Simulation summary

crystal  symmetry  theory  result
Ba3Au2  R-3m  r2SCAN+rVV10  Ba 5d projected DOS at the Fermi level (states/eV per Ba atom) 0.41; Au 5d projected DOS at the Fermi level (states/eV per Au atom) 0.012
Mg4Rh3  I4/mmm  r2SCAN  Rh 4d projected DOS at the Fermi level (states/eV per Rh atom) 0.55
CrMoTe4  P1  r2SCAN+rVV10  Cr 3d projected DOS at the Fermi level (states/eV per Cr atom) 0.24; Mo 4d projected DOS at the Fermi level (states/eV per Mo atom) 0.66; Te 5s projected DOS at the Fermi level (states/eV per Te atom) 0.010; Te 5p projected DOS at the Fermi level (states/eV per Te atom) 0.29
Sr2ZnSbO6  R-3  r2SCAN  Sr 4d projected DOS at the Fermi level (states/eV per Sr atom) 0.035; Zn 3d projected DOS at the Fermi level (states/eV per Zn atom) 0.30; Sb 5s projected DOS at the Fermi level (states/eV per Sb atom) 0.002; Sb 5p projected DOS at the Fermi level (states/eV per Sb atom) 0.012; O 2p projected DOS at the Fermi level (states/eV per O atom) 0.76
Mg2Zn5Ga4  Immm  r2SCAN  Zn 3d projected DOS at the Fermi level (states/eV per Zn atom) 0.010; Ga 4s projected DOS at the Fermi level (states/eV per Ga atom) 0.10; Ga 4p projected DOS at the Fermi level (states/eV per Ga atom) 0.29
SrRhZnIn  R3m  r2SCAN  Sr 4d projected DOS at the Fermi level (states/eV per Sr atom) 0.59; Rh 4d projected DOS at the Fermi level (states/eV per Rh atom) 0.66; Zn 3d projected DOS at the Fermi level (states/eV per Zn atom) 0.015; In 5s projected DOS at the Fermi level (states/eV per In atom) 0.046; In 5p projected DOS at the Fermi level (states/eV per In atom) 1.27
Y2Ru  P-62m  r2SCAN  Y 4d projected DOS at the Fermi level (states/eV per Y atom) 0.24; Ru 4d projected DOS at the Fermi level (states/eV per Ru atom) 0.13
Ca3Pt8Bi  R3m  r2SCAN  Ca 3d projected DOS at the Fermi level (states/eV per Ca atom) 0.19; Pt 5d projected DOS at the Fermi level (states/eV per Pt atom) 0.46; Bi 6s projected DOS at the Fermi level (states/eV per Bi atom) 0.011; Bi 6p projected DOS at the Fermi level (states/eV per Bi atom) 0.90
Zr6In2Al  P-62m  r2SCAN  Zr 4d projected DOS at the Fermi level (states/eV per Zr atom) 1.16; In 5s projected DOS at the Fermi level (states/eV per In atom) 0.025; In 5p projected DOS at the Fermi level (states/eV per In atom) 0.24; Al 3p projected DOS at the Fermi level (states/eV per Al atom) 0.47
Zn9In3Ga2  Immm  r2SCAN  Zn 3d projected DOS at the Fermi level (states/eV per Zn atom) 0.009; In 5s projected DOS at the Fermi level (states/eV per In atom) 0.12; In 5p projected DOS at the Fermi level (states/eV per In atom) 0.36; Ga 4s projected DOS at the Fermi level (states/eV per Ga atom) 0.064; Ga 4p projected DOS at the Fermi level (states/eV per Ga atom) 0.46
CoRuAl2  P4/mmm  r2SCAN  Co 3d projected DOS at the Fermi level (states/eV per Co atom) 0.73; Ru 4d projected DOS at the Fermi level (states/eV per Ru atom) 0.47; Al 3p projected DOS at the Fermi level (states/eV per Al atom) 0.14
YGe3  Cmcm  r2SCAN  Y 4d projected DOS at the Fermi level (states/eV per Y atom) 0.37; Ge 4s projected DOS at the Fermi level (states/eV per Ge atom) 0.023; Ge 4p projected DOS at the Fermi level (states/eV per Ge atom) 0.24
Sr5Si4  C2/m  r2SCAN  Sr 4d projected DOS at the Fermi level (states/eV per Sr atom) 0.37; Si 3p projected DOS at the Fermi level (states/eV per Si atom) 0.15
ZrNi4  C2/m  r2SCAN  Zr 4d projected DOS at the Fermi level (states/eV per Zr atom) 0.56; Ni 3d projected DOS at the Fermi level (states/eV per Ni atom) 0.85
BaCoGa4  Pmma  r2SCAN  Ba 5d projected DOS at the Fermi level (states/eV per Ba atom) 0.32; Co 3d projected DOS at the Fermi level (states/eV per Co atom) 0.81; Ga 4s projected DOS at the Fermi level (states/eV per Ga atom) 0.034; Ga 4p projected DOS at the Fermi level (states/eV per Ga atom) 0.27
AgIn17Ga11  Cm  r2SCAN  Ag 4d projected DOS at the Fermi level (states/eV per Ag atom) 0.056; In 5s projected DOS at the Fermi level (states/eV per In atom) 0.11; In 5p projected DOS at the Fermi level (states/eV per In atom) 0.25; Ga 4s projected DOS at the Fermi level (states/eV per Ga atom) 0.083; Ga 4p projected DOS at the Fermi level (states/eV per Ga atom) 0.26
Ba3InGaSi2  Imm2  r2SCAN  Ba 5d projected DOS at the Fermi level (states/eV per Ba atom) 0.53; In 5s projected DOS at the Fermi level (states/eV per In atom) 0.035; In 5p projected DOS at the Fermi level (states/eV per In atom) 0.25; Ga 4s projected DOS at the Fermi level (states/eV per Ga atom) 0.037; Ga 4p projected DOS at the Fermi level (states/eV per Ga atom) 0.26; Si 3p projected DOS at the Fermi level (states/eV per Si atom) 0.18
Ce5AcN6  C2/m  r2SCAN  Ce 5d projected DOS at the Fermi level (states/eV per Ce atom) 0.27; Ce 4f projected DOS at the Fermi level (states/eV per Ce atom) 1.75; Ac 6d projected DOS at the Fermi level (states/eV per Ac atom) 0.34; Ac 5f projected DOS at the Fermi level (states/eV per Ac atom) 0.067; N 2p projected DOS at the Fermi level (states/eV per N atom) 0.029
Ta4FeAs  P4/mcc  r2SCAN  Ta 5d projected DOS at the Fermi level (states/eV per Ta atom) 0.64; Fe 3d projected DOS at the Fermi level (states/eV per Fe atom) 0.83; As 4s projected DOS at the Fermi level (states/eV per As atom) 0.020; As 4p projected DOS at the Fermi level (states/eV per As atom) 0.043
Cu3Au2Ge  Cmmm  r2SCAN  Cu 3d projected DOS at the Fermi level (states/eV per Cu atom) 0.11; Au 5d projected DOS at the Fermi level (states/eV per Au atom) 0.076; Ge 4s projected DOS at the Fermi level (states/eV per Ge atom) 0.11; Ge 4p projected DOS at the Fermi level (states/eV per Ge atom) 0.45
Sr2Pt4Sn3Bi  P-4m2  r2SCAN  Sr 4d projected DOS at the Fermi level (states/eV per Sr atom) 0.40; Pt 5d projected DOS at the Fermi level (states/eV per Pt atom) 0.29; Sn 5s projected DOS at the Fermi level (states/eV per Sn atom) 0.069; Sn 5p projected DOS at the Fermi level (states/eV per Sn atom) 0.53; Bi 6s projected DOS at the Fermi level (states/eV per Bi atom) 0.059; Bi 6p projected DOS at the Fermi level (states/eV per Bi atom) 0.30
BiPdS  P213  r2SCAN  Bi 6s projected DOS at the Fermi level (states/eV per Bi atom) 0.062; Bi 6p projected DOS at the Fermi level (states/eV per Bi atom) 0.16; Pd 4d projected DOS at the Fermi level (states/eV per Pd atom) 0.38; S 3p projected DOS at the Fermi level (states/eV per S atom) 0.36
Ba2Pd4ZnIn3  P-4m2  r2SCAN  Ba 5d projected DOS at the Fermi level (states/eV per Ba atom) 0.59; Pd 4d projected DOS at the Fermi level (states/eV per Pd atom) 0.21; Zn 3d projected DOS at the Fermi level (states/eV per Zn atom) 0.006; In 5s projected DOS at the Fermi level (states/eV per In atom) 0.080; In 5p projected DOS at the Fermi level (states/eV per In atom) 0.80
Y3Co13B2  P6/mmm  r2SCAN  Y 4d projected DOS at the Fermi level (states/eV per Y atom) 0.37; Co 3d projected DOS at the Fermi level (states/eV per Co atom) 1.04; B 2p projected DOS at the Fermi level (states/eV per B atom) 0.21